* tetragonal YSc2InN4 (space group I-4m2), (100) slab, thickness t = 6.9 Å: DFT-PBEsol mean distance to the closest neighbouring atom 2.216 Å, geometric slab thickness excluding atomic radii 4.711 Å, minimum interatomic distance 2.153 Å
* orthorhombic TiPtCuAl3 (space group Amm2), (010) slab, thickness t = 3.7 Å: DFT-PBEsol mean distance to the closest neighbouring atom 2.517 Å, geometric slab thickness excluding atomic radii 3.392 Å, minimum interatomic distance 2.431 Å
* PbBi, thin film exposing the (001) face, ~13 Å thick, outermost Pb replaced by Sn: DFT-PBEsol mean distance to the closest neighbouring atom 3.036 Å, out-of-plane distance between the outermost atoms 10.41 Å, substituent–host NN distance in the slab 2.991 Å
* SnZnTe2 (space group R3m), sheet, 1 layer: rev-vdW-DF2 mean distance to the closest neighbouring atom 2.730 Å, out-of-plane distance between the outermost atoms 5.128 Å, lattice constant a 4.297 Å
* MgZn2O3 (space group C2/m), (100) surface, 8.9 Å film: DFT (LDA) mean distance to the closest neighbouring atom 2.012 Å, geometric slab thickness excluding atomic radii 7.388 Å, minimum interatomic distance 1.987 Å
* MgLaAuAl (space group F-43m), (110) surface, 12.7 Å film: DFT-PBE mean distance to the closest neighbouring atom 2.982 Å, geometric slab thickness excluding atomic radii 10.86 Å, minimum interatomic distance 2.943 Å
* monoclinic Zr4CN3 (space group C2/m), (010) slab, thickness t = 8.1 Å: DFT-PBEsol mean distance to the closest neighbouring atom 2.183 Å, geometric slab thickness excluding atomic radii 6.499 Å, minimum interatomic distance 2.137 Å
* cuprite (dicopper oxide), (111) slab, thickness t = 9.8 Å: DFT (r2SCAN) mean distance to the closest neighbouring atom 1.839 Å, geometric slab thickness excluding atomic radii 8.689 Å, minimum interatomic distance 1.813 Å
* hexagonal ordered Mg0.75Cd0.25 (space group P6_3/mmc), (0001) slab, thickness t = 5.1 Å: DFT-PBE mean distance to the closest neighbouring atom 3.141 Å, geometric slab thickness excluding atomic radii 2.706 Å, minimum interatomic distance 3.138 Å
* GeSiN2O (space group Cm), (010) surface, 7.5 Å film: DFT-PBE mean distance to the closest neighbouring atom 1.698 Å, geometric slab thickness excluding atomic radii 7.174 Å, minimum interatomic distance 1.627 Å
* tetragonal gold monobromide (space group P4_2/ncm), two-dimensional structure, thickness of 4 layers: r2SCAN+D3(BJ) (remark: doubtful) mean distance to the closest neighbouring atom 2.474 Å, out-of-plane distance between the outermost atoms 22.68 Å, average spacing between neighboring layers 6.234 Å
* ScInN2 (space group P3m1), (11-20) surface, 5.3 Å film: DFT-PBEsol mean distance to the closest neighbouring atom 2.049 Å, geometric slab thickness excluding atomic radii 3.584 Å, minimum interatomic distance 2.002 Å